Calculated properties

With r²SCAN+rVV10, we obtain for Zn and Si co-doped wurtzite AlN (25% and 25% of cation sites, respectively) (cell and ions relaxed to zero stress, single Al24Zn12Si12N48 SQS cell) an effective coordination number of aluminum of 3.9, a mean Al bond length of 1.881 Å, an effective coordination number of zinc of 3.9, a mean Zn bond length of 2.007 Å, an effective coordination number of silicon of 3.8 and a mean Si bond length of 1.758 Å. With r²SCAN+rVV10, we obtain for a cubic MgO (100) slab model (rock salt, Fm-3m, 4 cation layers, no substrate) (zero adsorbate coverage) (remark: not checked against measurements) a separation of cation layers 1 and 2 (layer 1 outermost, mean of the two faces) of 2.070 Å and a separation of cation layers 2 and 3 (layer 1 outermost, mean of the two faces) of 2.103 Å. With r²SCAN-D4//ωB97X-D3(BJ), we obtain for the gas-phase dissociative electron attachment e⁻ + ZnEt(NEtMe) → Zn(NEtMe)⁻ + C2H5 (remark: not checked against measurements) a thermochemical threshold at 0 K of 1.45 eV. With harmonic transition-state theory on rev-vdW-DF2, we obtain for splitting of chemisorbed CH3CHCH into adsorbed CH2CHCH and a hydrogen adatom on Si-terminated CoSi2(111) (remark: this method missed its lab check on barriers) a log10 of the forward rate constant in s⁻¹ at 200 °C of 1.5, a log10 of the forward rate constant in s⁻¹ at 300 °C of 3.5, a log10 of the forward rate constant in s⁻¹ at 400 °C of 5.0 and a log10 kb (s⁻¹ per site, unit coverages) at 300 °C of 5.1. Calculations on F_O in amorphous In-Zn oxide (In:Zn = 1:1) (O site with initial bond lengths O–Zn 1.97, 1.98, 2.02 Å and O–In 2.21 Å, Fermi level at the CBM, chemical potentials from ½F2 and ½O2) with r²SCAN (remark: a learned potential made the glass; not checked against measurements; one site in one model) yield an E_f (q = +1) of -1.71 eV. With transition-state theory on HSE06-D3(BJ)//r²SCAN+rVV10, we obtain for the reaction [C5H7O2]* + Mo(C6H6)2 → [C5H7O2]Mo(C6H6)* + C6H6 at a full inhibitor layer of acetylacetone (enol) (bound by Hacac + NH2* → C5H7O2* + NH3; 3.4 per nm²), less one molecule per cell, on amorphous Si3N4 with 4.3 NH2 and 4.3 NH per nm² (1.16 nm² cell, gas at 10 Pa) (remark: not checked against measurements; a structure isn't fully relaxed; from a constrained structure, not a true saddle; its edge-sharing tetrahedra may be unusually reactive; one patch of a glass that a learned potential made; the slab has a lower form; with estimated vibrations) a log10 of the net rate per site in s⁻¹ at 150 °C, ignoring competing reactions of -12.2, a log10 of the net rate per site in s⁻¹ at 250 °C, ignoring competing reactions of -9.9 and a log10 of the net rate per site in s⁻¹ at 350 °C, ignoring competing reactions of -8.4. Calculations on bis(ethylcyclopentadienyl)ruthenium adsorbed on a full inhibitor layer of 3-hexyne (bound by hexyne → C6H9* + ½ H2; 3.3 per nm²) on Mo(110) (clean surface) (cell footprint 1.54 nm²) with transition-state theory on optB88-vdW//r²SCAN+rVV10 (remark: not checked against measurements; with estimated vibrations) yield an Arrhenius activation energy of molecular desorption at 250 °C of 0.87 eV, a common logarithm of k_des in s⁻¹ for the molecularly adsorbed species leaving intact at 150 °C of 7.9, a common logarithm of k_des in s⁻¹ for the molecularly adsorbed species leaving intact at 250 °C of 9.9 and a common logarithm of k_des in s⁻¹ for the molecularly adsorbed species leaving intact at 350 °C of 11.2. Calculations on the reaction SiHI2* → SiHI* + I* on Si-terminated NbSi2(10-12) with harmonic transition-state theory on RPBE//rev-vdW-DF2 (remark: no saddle, as the path falls straight to the products) yield a log10 of the forward rate constant in s⁻¹ at 200 °C of 12.3, a log10 of the forward rate constant in s⁻¹ at 300 °C of 12.3, a log10 of the forward rate constant in s⁻¹ at 400 °C of 12.2 and a log10 kb (s⁻¹ per site, unit coverages) at 300 °C of 5.5.